According to DFT-PBEsol, interstitial P in zinc-blende GeSi [F-43m] (ordered model, charge +1) (remark: from a small supercell, whose images affect the defect strongly) has a P–Si distance to the 3 nearest Si neighbors of 2.36 Å and a P–Ge distance to the 3 nearest Ge neighbors of 2.51 Å.